zuktamrurite (iron diphosphide) ((001)-plane biaxial strain: +4.5%) was studied in r2SCAN, where its electron effective mass equals 1.03 m_e. Within PBEsol, Ge$_3$Si$_5$ in Cm, No. 8 (+3% uniaxial deformation along [100]) (remark: doubtful: the gap is so narrow that the bands may be inverted) is found to have an electron effective mass of 0.25 m_e. Within PBE, CSiO$_4$ in F$\bar{4}$3m, No. 216 is found to have an electron effective mass of 0.65 m_e. Within PBEsol, Pb6SeS5 in C2/m (+1.5% biaxial strain in the (010) plane) (remark: doubtful: the gap is so narrow that the bands may be inverted) is found to have an electron effective mass of 0.14 m_e. SnBeS$_2$ in Cm, No. 8 was studied in PBE+D3(BJ), where its electron effective mass equals 0.48 m_e. Sr2HfZrO6 in P4/mmm (at 20 GPa) was studied in PBEsol, where its electron effective mass equals 0.44 m_e. MgZnTe$_2$ in P3m1, No. 156 ((0001)-plane biaxial strain: +1.2%) was studied in GLLB-SC, where its electron effective mass equals 0.15 m_e. TiO2 in Fd-3m was studied in rev-vdW-DF2, where its electron effective mass equals 0.95 m_e. Measurements on TiO2 (anatase, I41/amd) find an electron mass of 1 m_e (smallest effective mass, slightly oxygen-deficient). Within TPSS, brownmillerite Sr$_2$In$_2$O$_5$ in Ima2, No. 46 is found to have an electron effective mass of 0.30 m_e. Within PBE, La4N3F3 in P2/m (-4.5% biaxial strain in the (001) plane, other dimensions held) is found to have an electron effective mass of 0.67 m_e. Zn$_4$TeSe$_3$ in P$\bar{4}$3m, No. 215 was studied in GLLB-SC, where its electron effective mass equals 0.11 m_e. Ge$_5$SiN$_8$ in F$\bar{4}$3m, No. 216 ((001)-plane biaxial strain: -3%) was studied in GLLB-SC, where its electron effective mass equals 0.38 m_e. Ga4B3P7 in Cm (-1.5% uniaxial strain along [001]) was studied in PBE, where its electron effective mass equals 0.35 m_e. Within PBEsol, SnGe$_5$N$_8$ in R$\bar{3}$m, No. 166 is found to have an electron effective mass of 0.14 m_e. rock-salt lithium chloride ((001)-plane biaxial strain: +2%) was studied in WC, where its electron effective mass equals 0.46 m_e. BST50 in P4/mmm, No. 123 was studied in r2SCAN, where its electron effective mass equals 0.60 m_e.